Simulation summary

tetragonal Al2MnCr2Mo [P4mm], neutral Vac_Cr center, 1a site (0, 0, 0.36), Cr-rich conditions | r2SCAN meta-GGA | defect formation energy (no ionic relaxation): 1.61 eV | change in total magnetic moment: 2.5 μ_B
Ag2MgGeO4 [I-4], Mg on Ag's site, site 2a at 0 0 0 | r2SCAN with HSE06 band edges (remark: further charges may be stable) | (+1/0) charge transition level below the CBM: 0.05 eV
cubic Zn3Hf3N(100) [Fd-3m], 4 Hf termination above Hf | r2SCAN meta-GGA | E_vac − EF: 3.7 eV
SiSe [C2] | r2SCAN+rVV10 | energy of exfoliation: 13.7 meV/Å² | exfoliation energy: 57 meV/atom | monolayer E_vac − E_VBM: 4.46 eV | E_vac − E_CBM (monolayer): 3.99 eV
rhombohedral Hf3SbS8 [R-3m] | r2SCAN+rVV10 | energy of exfoliation: 16.0 meV/Å² | exfoliation energy: 63 meV/atom | exfoliation energy from a more stable stacking: 17.0 meV/Å² | N(EF) of the monolayer: 0.14 per eV per atom | single-layer work function Φ: 6.01 eV
zinc-blende GaAs [F-43m], Se on As's site next to Si on Ga's site | r2SCAN meta-GGA | pair binding energy for (Se_As-Si_Ga)^+2 formed from Se_As^+1 + Si_Ga^+1 (energy cost of separating the pair): -0.56 eV
Cd5TeS4 [I-4m2], (001) surface, ending in half a plane of Cd over Te, from the bulk band edges | r2SCAN+rVV10 | electron affinity χ: 4.3 eV
orthorhombic Sn2ZnO5 [Cmcm], O_i center | r2SCAN with HSE06 band edges | (+2/+1) charge transition level above the VBM: 0.44 eV | (+2/+1) charge transition level below the CBM: 2.30 eV | (+1/0) charge transition level above the VBM: 0.84 eV | (+1/0) charge transition level below the CBM: 1.90 eV | (0/-2) charge transition level above the VBM: 1.84 eV | (0/-2) charge transition level below the CBM: 0.90 eV
monoclinic gallium oxide, S_O-H_i complex | PBE0 | (+3/+1) charge transition level above the VBM: 1.67 eV
orthorhombic Zn2SrO3 [Immm], Cl_O center, 2c (0.5, 0.5, 0) | r2SCAN with HSE06 band edges | (+1/0) charge transition level above the VBM: 2.97 eV | (+1/0) charge transition level below the CBM: 0.01 eV
orthorhombic GaBi3S6(110) [Cmc21], S termination above Bi, S and S, from the bulk band edges | r2SCAN+rVV10 | valence band maximum below the vacuum level: 6.1 eV
monoclinic KOH·4H2O(11-1) [P21/c], half a plane of O2H2 termination above 2 H, from the bulk band edges | r2SCAN+rVV10 | valence band maximum below the vacuum level: 6.3 eV
cubic Cr4CoNiS8(310) [F-43m], half a plane of S termination above Cr (out of NiCoCr2), half a plane of S, half a plane of Cr2S4, half a plane of S, NiCoCr (out of NiCoCr2), half a plane of S and Cr2S4, from the bulk band edges | HSE06 hybrid DFT | valence band maximum below the vacuum level: 6.5 eV
monoclinic lutetium niobate [P2/c], Vac_O center, at (x, y, z) = (0.26, 0.44, 0.98), Wyckoff 4g | DD-RSH-CAM (remark: further charges may be stable) | (+2/+1) charge transition level above the VBM: 4.23 eV | (+2/+1) charge transition level below the CBM: 1.79 eV | (+1/0) charge transition level above the VBM: 4.43 eV | (+1/0) charge transition level below the CBM: 1.59 eV
monoclinic GaIn2BiS6 [P21/m], In_Bi center | r2SCAN+rVV10 with HSE06 band edges (remark: further charges may be stable) | (0/-1) charge transition level above the VBM: 1.98 eV | (0/-1) charge transition level below the CBM: 0.74 eV | (-1/-2) charge transition level above the VBM: 2.25 eV | (-1/-2) charge transition level below the CBM: 0.47 eV
rutile magnesium fluoride(100) [P42/mnm], F termination above Mg, from the bulk band edges | HSE06 hybrid DFT | electron affinity χ: 2.1 eV
Cu2AuGaTe4 [I-42m], (101) surface, ending in Au over Te and, on the other side, ending in Te over Cu, Te and Ga | r2SCAN+rVV10 | mean surface excess energy per unit area: 0.55 J m⁻² | mean tensile surface stress τ (in-plane average): 0.5 N/m
Ta2B0.75Co0.25 [I4/mcm], random alloy | r2SCAN meta-GGA | heat of mixing: 36.4 meV/atom | Ω (regular solution model): 0.583 eV per shared site | volumetric mass density: 15.15 g/cm3 | V/V_Vegard − 1: 0.5 %
BaLa2ZnO5 [I4/mcm], (102) surface, ending in La over O, from the bulk band edges | HSE06 hybrid DFT | valence band maximum below the vacuum level: 4.8 eV
tetragonal Sc2Sb(110) [P4/nmm], half a plane of Sc termination above ScSb | r2SCAN meta-GGA | surface energy: 1.1 J m⁻²
rhombohedral Sc4Ba3O9 [R-3m], Vac_Sc center, 6c (0, 0, 0.28) | r2SCAN with HSE06 band edges (remark: further charges may be stable) | ZPL (e⁻ capture at q = +1): 3.53 eV | reorganisation energy λ for electron capture by a centre of charge +1: 3.04 eV | average phonon energy for electron capture in charge state +1: 44 meV | lower-bound Huang-Rhys factor for capture of an electron by the defect with charge +1: 68.7 | classical electron capture barrier ΔEb (initial charge +1): 0.02 eV
orthorhombic Ga6Cr2Zr3(010) [Pmmn], Ga termination above Zr | r2SCAN meta-GGA | E_vac − EF: 4.3 eV
orthorhombic PdYGe(010) [Imm2], Pd termination above Ge | r2SCAN meta-GGA | E_vac − EF: 4.8 eV
rocksalt barium sulfide, S vacancy migration, +2 charge state | RPA+ on r2SCAN's orbitals (remark: not checked against measurements) | hopping barrier ΔEm for the shortest site-to-site jump (4.54 Å): 1.65 eV
tetragonal ordered Mg0.5Cd0.5SiP2 [I-4], Vac_Mg center | HSE06 hybrid DFT (remark: further charges may be stable) | (-1/-2) charge transition level above the VBM: 0.91 eV | (-1/-2) charge transition level below the CBM: 1.21 eV
Mn3(AsO4)2 [P21/c], (10-4) surface, ending in half a plane of O over half a plane of O and O | r2SCAN+U | Mn magnetic moment (topmost sites, within atomic spheres): 4.13 μ_B
orthorhombic yttrium fluoride, Zn diffusing interstitially, neutral | r2SCAN meta-GGA (remark: this method missed its lab check) | energy barrier to migration along [0 1 0]: 0.47 eV
cubic aluminum nitride [F-43m], Al_i center, under the most favorable growth conditions for the defect | r2SCAN with HSE06 band edges (remark: further charges may be stable) | defect formation energy of the +3 charge state for EF at the valence band edge: -3.19 eV | defect formation energy of the +2 charge state for EF at the valence band edge: 0.47 eV | defect formation energy of the +1 charge state for EF at the valence band edge: 4.66 eV | defect formation energy of the 0 charge state for EF at the valence band edge: 9.13 eV
cubic TcV(111) [Pm-3m], Tc termination above V and, on the other side, V termination above Tc | r2SCAN meta-GGA | mean surface excess energy per unit area: 3.48 J m⁻² | mean tensile surface stress τ (in-plane average): 2.5 N/m
MgPtAl [Pnma], (100) surface, ending in Mg over Al | r2SCAN meta-GGA | isotropic part of the surface stress tensor (positive for tension): 1.6 N/m
hexagonal GaFe3Zr3Ge2(11-21) [P-62m], 2 Ge termination above 2 Zr | r2SCAN meta-GGA | E_vac − EF: 4.3 eV
TiRhPtIn [I-4m2], (001) surface, ending in TiIn over RhPt and, on the other side, ending in RhPt over TiIn | r2SCAN meta-GGA | mean surface excess energy per unit area: 2.04 J m⁻² | mean tensile surface stress τ (in-plane average): 1.5 N/m